| crystal | symmetry | system | method | result |
|---|---|---|---|---|
| triclinic Cd₅HgTe₆ | P1 | substitutional manganese impurity at the cadmium site (site 4 of 5), 1 out of 10 | DFT-HSE06 | theoretical largest spacing between adjacent energy levels near the Fermi level 1.163 eV; theoretical E_gap (HOMO-LUMO) 1.163 eV; total magnetic moment per cell 5 μB; largest local magnetic moment (spin contribution) 4.643 μB |
| ZnFePO5 | P-1 | - | DFT-HSE06 | theoretical largest spacing between adjacent energy levels near the Fermi level 3.404 eV; theoretical E_gap (HOMO-LUMO) 3.404 eV; largest local magnetic moment (spin contribution) 4.112 μB |